First-principles data

- gas-phase MoCl2⁺ production via e⁻ + MoCl2(NH2) → MoCl2⁺ + NH2 + 2e⁻: PBE0-D3(BJ)//ωB97X-D3(BJ) (remark: not checked against measurements) thermochemical threshold E_th(0 K) 12.24 eV
- the gas-phase dissociative ionization e⁻ + ZrCl3(NHtBu) → ZrCl3 + NHtBu⁺ (rearranged) + 2 e⁻: PBE0-D3(BJ)//ωB97X-D3(BJ) (remark: not checked against measurements) thermochemical threshold E_th(0 K) 9.03 eV
- gas-phase ion-pair formation e⁻ + guan → (CH3)2NC(N)NCH(CH3)2⁺ (rearranged) + iPr⁻ + e⁻, parent molecule: the neutral radical of the N,N'-diisopropyl-2-dimethylamidoguanidinato ligand: B2GP-PLYP-D3(BJ)//ωB97X-D3(BJ) (remark: not checked against measurements) thermochemical threshold E_th(0 K) 8.27 eV
- dissociative electron attachment to gas-phase ScCl2 yielding ScCl⁻ + Cl: PBE0-D3(BJ)//ωB97X-D3(BJ) (remark: not checked against measurements) thermochemical threshold E_th(0 K) 3.83 eV
- gas-phase DEA reaction CFClBrI + e⁻ → CFBrI + Cl⁻: B2GP-PLYP-D3(BJ)//ωB97X-D3(BJ) (remark: not checked against measurements) thermochemical threshold E_th(0 K) -0.44 eV
- FeOF⁺ formation from gas-phase FeOF2 (e⁻ + FeOF2 → FeOF⁺ + F + 2e⁻): CCSD(T)//ωB97X-D3(BJ) (remark: not checked against measurements; some of this molecule's thresholds have a large triples correction; a ground state's spin is unsure; spin-contaminated) thermochemical threshold E_th(0 K) 14.32 eV
- the gas-phase dissociative ionization e⁻ + HfEt(NMe2) → Hf(NMe2)⁺ + C2H5 + 2 e⁻: ωB97M-V//ωB97X-D3(BJ) (remark: not checked against measurements; the spin-orbit correction may lower a closed shell slightly too much) thermochemical threshold E_th(0 K) 8.67 eV
- dissociative electron attachment to gas-phase RuOBr2 yielding RuOBr⁻ + Br: r2SCAN-D4//ωB97X-D3(BJ) (remark: not checked against measurements; a ground state's spin is unsure) thermochemical threshold E_th(0 K) 0.74 eV
- gas-phase dissociative electron attachment e⁻ + TeCl(NMe2) → Te(NMe2) + Cl⁻: B2GP-PLYP-D3(BJ)//ωB97X-D3(BJ) (remark: not checked against measurements) thermochemical threshold E_th(0 K) -0.83 eV
- gas-phase dissociative electron attachment e⁻ + Mg(OH)(OMe) → Mg(OMe)⁻ + OH: CCSD(T)//ωB97X-D3(BJ) (remark: not checked against measurements) thermochemical threshold E_th(0 K) 3.51 eV
- electron-induced heterolytic cleavage AlCl3(NH3) → AlCl2(NH3)⁺ + Cl⁻ in the gas phase: CCSD(T)//ωB97X-D3(BJ) (remark: not checked against measurements) thermochemical threshold E_th(0 K) 7.95 eV
- gas-phase ion-pair formation e⁻ + GaMeEt → GaMe⁺ + C2H5⁻ + e⁻: CCSD(T)//ωB97X-D3(BJ) (remark: not checked against measurements) thermochemical threshold E_th(0 K) 9.29 eV
- gas-phase dissociative ionization e⁻ + MgH(tBu) → Mg(tBu)⁺ + H + 2 e⁻: CCSD(T)//ωB97X-D3(BJ) (remark: not checked against measurements) thermochemical threshold E_th(0 K) 9.04 eV
- electron-attachment-induced OH loss from gas-phase V(OH)2 giving V(OH)⁻: ωB97M-V//ωB97X-D3(BJ) (remark: not checked against measurements) thermochemical threshold E_th(0 K) 4.38 eV
- the gas-phase dissociative ionization e⁻ + MoMeCl → MoMe⁺ + Cl + 2 e⁻: B2GP-PLYP-D3(BJ)//ωB97X-D3(BJ) (remark: not checked against measurements) thermochemical threshold E_th(0 K) 11.31 eV
- gas-phase dissociative ionization e⁻ + ZnH(OMe) → Zn(OMe)⁺ + H + 2 e⁻: CCSD(T)//ωB97X-D3(BJ) (remark: not checked against measurements) thermochemical threshold E_th(0 K) 11.80 eV
- electron-induced heterolytic cleavage VI4 → VI3⁺ + I⁻ in the gas phase: r2SCAN-D4//ωB97X-D3(BJ) (remark: not checked against measurements) thermochemical threshold E_th(0 K) 7.17 eV
- the gas-phase dissociative electron attachment e⁻ + SiCpCl2 → SiCpCl + Cl⁻: CCSD(T)//ωB97X-D3(BJ) (remark: not checked against measurements) thermochemical threshold E_th(0 K) -0.97 eV
- Ir(PF3)4⁺ formation from gas-phase IrH(PF3)4 (e⁻ + IrH(PF3)4 → Ir(PF3)4⁺ + H + 2e⁻): PBE0-D3(BJ)//ωB97X-D3(BJ) (remark: not checked against measurements) thermochemical threshold E_th(0 K) 10.50 eV
- the gas-phase dissociative electron attachment e⁻ + Mo(NtBu)2Br → Mo(NtBu)Br⁻ + NtBu: PBE0-D3(BJ)//ωB97X-D3(BJ) (remark: not checked against measurements) thermochemical threshold E_th(0 K) 3.24 eV
- dissociative electron attachment to gas-phase GeF(NH2)3 yielding Ge(NH2)3⁻ + F: CCSD(T)//ωB97X-D3(BJ) (remark: not checked against measurements) thermochemical threshold E_th(0 K) 4.15 eV
- dissociative electron attachment to gas-phase MoO2ClI yielding MoOClI⁻ + O: ωB97M-V//ωB97X-D3(BJ) (remark: not checked against measurements; unsure, as CCSD(T) disagrees) thermochemical threshold E_th(0 K) 3.35 eV
- gas-phase dissociative electron attachment e⁻ + CuF(vtms) → Cu(vtms)⁻ (as loosely held pieces) + F, vtms: vinyltrimethylsilane: ωB97M-V//ωB97X-D3(BJ) (remark: not checked against measurements) thermochemical threshold E_th(0 K) 4.77 eV
- gas-phase dissociative ionization e⁻ + In(OiPr) → In⁺ + OiPr + 2 e⁻: ωB97M-V//ωB97X-D3(BJ) (remark: not checked against measurements) thermochemical threshold E_th(0 K) 9.20 eV
- electron-induced dipolar dissociation of gaseous CH3CHFCH3 into H⁻ and rearranged CH3CHFCH2⁺, parent molecule: 2-fluoropropane: ωB97M-V//ωB97X-D3(BJ) (remark: not checked against measurements) thermochemical threshold E_th(0 K) 10.33 eV
- Ge(OH)2⁺ formation from gas-phase GeH(OH)2 (e⁻ + GeH(OH)2 → Ge(OH)2⁺ + H + 2e⁻): CCSD(T)//ωB97X-D3(BJ) (remark: not checked against measurements) thermochemical threshold E_th(0 K) 10.84 eV
- gas-phase dissociative electron attachment e⁻ + Hf(NMe2)(OH)2 → Hf(NMe2)(OH)⁻ + OH: CCSD(T)//ωB97X-D3(BJ) (remark: not checked against measurements) thermochemical threshold E_th(0 K) 5.30 eV
- gas-phase dissociative ionization e⁻ + Cu(OMe)2 → Cu(OMe) + OCH3⁺ (rearranged) + 2 e⁻: CCSD(T)//ωB97X-D3(BJ) (remark: not checked against measurements) thermochemical threshold E_th(0 K) 9.70 eV
- gas-phase dissociative electron attachment e⁻ + SiCl(NMe2) → SiCl⁻ + NMe2: r2SCAN-D4//ωB97X-D3(BJ) (remark: not checked against measurements) thermochemical threshold E_th(0 K) 2.44 eV
- gas-phase dissociative electron attachment e⁻ + SiH(NMe2)2 → Si(NMe2)2 + H⁻: PBE0-D3(BJ)//ωB97X-D3(BJ) (remark: not checked against measurements) thermochemical threshold E_th(0 K) 1.34 eV
- the gas-phase ion-pair formation e⁻ + Te(NH2) → Te⁺ + NH2⁻ + e⁻: r2SCAN-D4//ωB97X-D3(BJ) (remark: not checked against measurements) thermochemical threshold E_th(0 K) 10.67 eV
- dissociative electron attachment to gas-phase SiF2BrI yielding SiF2I⁻ + Br: PBE0-D3(BJ)//ωB97X-D3(BJ) (remark: not checked against measurements) thermochemical threshold E_th(0 K) 1.17 eV